Simulation summary

compound & system & theory & remark & result \\
\hline
Ir(211) carrying a 1,3-cyclohexadiene adlayer & 1.82 nm² cell, chd: 1,3-cyclohexadiene & rev-vdW-DF2 & not checked against measurements; a forced packing, past saturation & mean adsorption energy per adsorbate at 4.4 per nm² (negative values mean binding) -1.02 eV \\
layer of ethylbenzene adsorbed on the Ru(10$\bar{1}$1) surface & 1.59 nm² cell, PhEt: ethylbenzene & optB88-vdW//rev-vdW-DF2 & not checked against measurements; at best metastable in rev-vdW-DF2; a forced packing, past saturation & mean adsorption energy per adsorbate at 3.2 per nm² (negative values mean binding) -1.29 eV \\
adsorption layer of NH$_3$ on the (021) facet of TiSi$_2$ (C49 phase, silicon termination, cell edges a < c < b) & supercell area of 1.36 nm² & r2SCAN+rVV10//rev-vdW-DF2 & not checked against measurements & mean adsorption energy per adsorbate at 0.7 per nm² (negative values mean binding) -0.81 eV; mean adsorption energy per adsorbate at 3.7 per nm² (negative values mean binding) -0.58 eV; mean adsorption energy per adsorbate at 5.9 per nm² (negative values mean binding) -0.35 eV \\
PF$_3$ adsorbed on Pt(111) & supercell area of 1.29 nm² & RPBE//rev-vdW-DF2 & - & mean adsorption energy per adsorbate at 0.8 per nm² (negative values mean binding) -1.07 eV; mean adsorption energy per adsorbate at 1.6 per nm² (negative values mean binding) -1.06 eV; mean adsorption energy per adsorbate at 2.3 per nm² (negative values mean binding) -1.04 eV; mean adsorption energy per adsorbate at 3.1 per nm² (negative values mean binding) -1.02 eV; mean adsorption energy per adsorbate at 3.9 per nm² (negative values mean binding) -0.93 eV; mean adsorption energy per adsorbate at 4.7 per nm² (negative values mean binding) -0.81 eV \\
C$_2$H$_4$ adsorbed on Rh(111) & supercell area of 1.01 nm² & RPBE//rev-vdW-DF2 & a forced packing, past saturation & mean adsorption energy per adsorbate at 7.0 per nm² (negative values mean binding) 0.29 eV; mean adsorption energy per adsorbate at 7.9 per nm² (negative values mean binding) 0.89 eV \\
CH$_3$ overlayer on CoAl(110) with both Al and Co exposed & supercell area of 0.91 nm² & r2SCAN+rVV10//rev-vdW-DF2 & not checked against measurements; the slab's lower magnetic state isn't used & mean adsorption energy per adsorbate at 1.1 per nm² (negative values mean binding) -2.32 eV; mean adsorption energy per adsorbate at 3.3 per nm² (negative values mean binding) -2.32 eV; mean adsorption energy per adsorbate at 4.4 per nm² (negative values mean binding) -2.33 eV; mean adsorption energy per adsorbate at 6.6 per nm² (negative values mean binding) -2.00 eV; mean adsorption energy per adsorbate at 7.7 per nm² (negative values mean binding) -1.90 eV; mean adsorption energy per adsorbate at 8.8 per nm² (negative values mean binding) -1.80 eV \\
an adlayer of cod on Al/Ir-terminated IrAl(110) & 1.02 nm² cell, cod: 1,5-cyclooctadiene & optB88-vdW//rev-vdW-DF2 & not checked against measurements & mean adsorption energy per adsorbate at 1.0 per nm² (negative values mean binding) -1.66 eV; mean adsorption energy per adsorbate at 2.0 per nm² (negative values mean binding) -1.50 eV; mean adsorption energy per adsorbate at 2.9 per nm² (negative values mean binding) -1.37 eV \\
an adlayer of CH3 on Mo/Si-terminated tetragonal MoSi2(110) & 1.25 nm² cell & r2SCAN+rVV10//rev-vdW-DF2 & not checked against measurements; the surface itself rearranges & mean adsorption energy per adsorbate at 8.8 per nm² (negative values mean binding) -1.76 eV; mean adsorption energy per adsorbate at 9.6 per nm² (negative values mean binding) -1.69 eV; mean adsorption energy per adsorbate at 10.4 per nm² (negative values mean binding) -1.57 eV \\
an adlayer of N(CH3)3 on Al-terminated NiAl(100) & 1.0 nm² cell & r2SCAN+rVV10//rev-vdW-DF2 & not checked against measurements & mean adsorption energy per adsorbate at 1.0 per nm² (negative values mean binding) -1.28 eV; mean adsorption energy per adsorbate at 2.0 per nm² (negative values mean binding) -1.16 eV; mean adsorption energy per adsorbate at 3.0 per nm² (negative values mean binding) -1.02 eV \\
CH$_3$ adsorbed on Mo(110) & supercell area of 1.12 nm² & r2SCAN+rVV10//rev-vdW-DF2 & a forced packing, past saturation & mean adsorption energy per adsorbate at 11.6 per nm² (negative values mean binding) -1.70 eV \\
an adlayer of AlF on Al-terminated Al3Ti(110) & 1.4 nm² cell & optB88-vdW//rev-vdW-DF2 & not checked against measurements; lies above a mixture of thinner and denser layers in rev-vdW-DF2 & mean adsorption energy per adsorbate at 4.3 per nm² (negative values mean binding) -1.84 eV \\
NO(ads) layer on Mo$_2$N(001) (β phase, Mo/N-term.) & supercell area of 1.08 nm² & optB88-vdW//rev-vdW-DF2 & not checked against measurements & mean adsorption energy per adsorbate at 0.9 per nm² (negative values mean binding) -3.75 eV; mean adsorption energy per adsorbate at 1.9 per nm² (negative values mean binding) -3.73 eV; mean adsorption energy per adsorbate at 2.8 per nm² (negative values mean binding) -3.64 eV; mean adsorption energy per adsorbate at 5.6 per nm² (negative values mean binding) -3.25 eV; mean adsorption energy per adsorbate at 10.2 per nm² (negative values mean binding) -2.66 eV; mean adsorption energy per adsorbate at 11.1 per nm² (negative values mean binding) -2.61 eV \\
AlCl adsorbed on Ni(111) & supercell area of 0.85 nm² & optB88-vdW//rev-vdW-DF2 & not checked against measurements; a forced packing, past saturation & mean adsorption energy per adsorbate at 11.8 per nm² (negative values mean binding) -2.22 eV \\
surface-bound CO on the Ni-terminated (100) plane of delta-phase Ni$_2$Si (unit-cell axes b < a < c) & supercell area of 1.05 nm² & rev-vdW-DF2 & not checked against measurements & mean adsorption energy per adsorbate at 1.0 per nm² (negative values mean binding) -1.84 eV; mean adsorption energy per adsorbate at 3.8 per nm² (negative values mean binding) -1.88 eV; mean adsorption energy per adsorbate at 5.7 per nm² (negative values mean binding) -1.74 eV; mean adsorption energy per adsorbate at 7.6 per nm² (negative values mean binding) -1.67 eV; mean adsorption energy per adsorbate at 8.6 per nm² (negative values mean binding) -1.51 eV; mean adsorption energy per adsorbate at 9.6 per nm² (negative values mean binding) -1.39 eV \\
PF$_3$-covered Si-terminated CoSi$_2$(111) & supercell area of 1.12 nm² & rev-vdW-DF2 & not checked against measurements & mean adsorption energy per adsorbate at 0.9 per nm² (negative values mean binding) -1.23 eV; mean adsorption energy per adsorbate at 1.8 per nm² (negative values mean binding) -1.20 eV; mean adsorption energy per adsorbate at 2.7 per nm² (negative values mean binding) -1.16 eV; mean adsorption energy per adsorbate at 3.6 per nm² (negative values mean binding) -0.95 eV; mean adsorption energy per adsorbate at 4.5 per nm² (negative values mean binding) -0.78 eV \\
CO-covered Al-terminated RuAl(100) & supercell area of 1.07 nm² & RPBE//rev-vdW-DF2 & not checked against measurements; lies above a mixture of thinner and denser layers in rev-vdW-DF2 & mean adsorption energy per adsorbate at 1.9 per nm² (negative values mean binding) -0.34 eV \\